amorphous Ga-Zn-O with Ga:Zn = 5:1, O atom (bonded to 2 Ga and 1 Zn; 3.64 Å from the defect) at an O vacancy (charge 0; the missing O was bonded to 2 Ga and 1 Zn; nearest metals Ga at 1.6 Å, Ga at 1.8 Å, Zn at 2.5 Å, Ga at 3.0 Å and Ga at 3.3 Å) by HSE06 on r2SCAN geometries (remark: such values missed their lab check; a learned potential made the glass) => ¹⁷O quadrupole coupling C_Q (eQV_zz/h) 5.67 MHz
amorphous multicomponent oxide with In, Ga and Zn cations in a mole ratio of 10:1:1, O atom (bonded to 3 In at 2.00 to 2.15 Å), quenched structure 1, no defects by DFT-r2SCAN (remark: such values missed their lab check; a learned potential made the glass) => ¹⁷O quadrupole coupling C_Q (eQV_zz/h) 4.96 MHz, asymmetry parameter of the nuclear quadrupole interaction 0.34